First-principles data

Sc2Ge (P4/nmm) / MACE-MPA-0 (machine-learned potential) / shear modulus (Hill average): 46.51 GPa / Young's modulus (Hill average): 114.5 GPa / elastic constant C11: 113.5 GPa / elastic constant C12: 54.78 GPa / elastic constant C13: 35.71 GPa / elastic constant C33: 162.8 GPa
K2SrCr2O8 (R-3m, #166) / DFT-PBEsol / shear modulus (Hill average): 17.29 GPa / Young's modulus (Hill average): 45.68 GPa / elastic constant C11: 59.98 GPa / elastic constant C12: 34.04 GPa / elastic constant C13: 27.81 GPa / elastic constant C33: 86.26 GPa
CuCd2GaTeS3 (Cm, #8) / PET-OMat-S (machine-learned potential) / shear modulus (Hill average): 22.11 GPa / Young's modulus (Hill average): 58.42 GPa / highest zone-centre vibration of the computed cell: 300.8 cm⁻¹ / energy of mixing from CuCd2GaTe4 and CuCd2GaS4 in the I-42m structure: 27.63 meV/atom / Poisson's ratio (Hill average): 0.321 / longitudinal speed of sound in a polycrystal: 4.134 km/s
SrCo4RhP2 (Immm, #71) / PET-OMat-S (machine-learned potential) / shear modulus (Hill average): 68.65 GPa / Young's modulus (Hill average): 174.3 GPa / highest zone-centre vibration of the computed cell: 382.3 cm⁻¹ / energy of mixing from SrRh5P2 and SrCo5P2 in the Immm structure: -1.724 meV/atom / Poisson's ratio (Hill average): 0.269 / longitudinal speed of sound in a polycrystal: 5.490 km/s
Y3AgPd8Bi4 (I4/mmm, #139) / PET-MAD-S 1.6 (machine-learned potential) / shear modulus (Hill average): 20.19 GPa / Young's modulus (Hill average): 56.44 GPa / highest zone-centre vibration of the computed cell: 186.8 cm⁻¹ / energy of mixing from YPd2Bi and AgPd2Bi in the P4/mmm structure: 10.35 meV/atom / Poisson's ratio (Hill average): 0.398 / longitudinal speed of sound in a polycrystal: 3.367 km/s
K2SiAsP (Ima2, #46) / MACE-MPA-0+D3(BJ) (machine-learned potential) / shear modulus (Hill average): 10.64 GPa / Young's modulus (Hill average): 28.74 GPa / highest zone-centre vibration of the computed cell: 419.4 cm⁻¹ / energy of mixing from K2SiP2 and K2SiAs2 in the Ibam structure: 6.301 meV/atom / Poisson's ratio (Hill average): 0.351 / longitudinal speed of sound in a polycrystal: 4.240 km/s
Lu3In3Te5Se (Cm) / PET-OMAD-S (machine-learned potential) / shear modulus (Hill average): 15.08 GPa / Young's modulus (Hill average): 38.86 GPa / highest zone-centre vibration of the computed cell: 146.6 cm⁻¹ / energy of mixing from LuInSe2 and LuInTe2 in the R3m structure: -0.217 meV/atom / Poisson's ratio (Hill average): 0.288 / longitudinal speed of sound in a polycrystal: 2.637 km/s
TaAg5Pt3 (Imm2) / PET-OMAD-S (machine-learned potential) / shear modulus (Hill average): 52.43 GPa / Young's modulus (Hill average): 141.8 GPa / highest zone-centre vibration of the computed cell: 183.8 cm⁻¹ / Poisson's ratio (Hill average): 0.352 / longitudinal speed of sound in a polycrystal: 3.915 km/s / transverse speed of sound in a polycrystal: 1.870 km/s
Sc6SnGeN (F-43m) / PET-MAD-S 1.6 (machine-learned potential) / shear modulus (Hill average): 33.90 GPa / Young's modulus (Hill average): 89.52 GPa / highest zone-centre vibration of the computed cell: 479.1 cm⁻¹ / energy of mixing from Sc6Sn2N and Sc6Ge2N in the Fm-3m structure: 7.793 meV/atom / Poisson's ratio (Hill average): 0.320 / longitudinal speed of sound in a polycrystal: 5.297 km/s
Mg3Y3Hg3Tl2In (Imm2, #44) / PET-MAD-S 1.6 (machine-learned potential) / shear modulus (Hill average): 12.82 GPa / Young's modulus (Hill average): 35.77 GPa / highest zone-centre vibration of the computed cell: 192.8 cm⁻¹ / energy of mixing from MgYHgTl and MgYHgIn in the F-43m structure: -0.791 meV/atom / Poisson's ratio (Hill average): 0.395 / longitudinal speed of sound in a polycrystal: 2.936 km/s
Ta3Se12I (P4/mnc, #128) / DFT (r2SCAN) / shear modulus (Hill average): 6.83 GPa / Young's modulus (Hill average): 18.33 GPa / elastic constant C11: 23.60 GPa / elastic constant C12: 11.57 GPa / elastic constant C13: 5.42 GPa / elastic constant C33: 108.7 GPa
Ba2InO4 (I4/mmm, #139) / SevenNet-l3i5 (machine-learned potential) / shear modulus (Hill average): 36.66 GPa / Young's modulus (Hill average): 95.93 GPa / elastic constant C11: 134.9 GPa / elastic constant C12: 49.16 GPa / elastic constant C13: 59.48 GPa / elastic constant C33: 147.6 GPa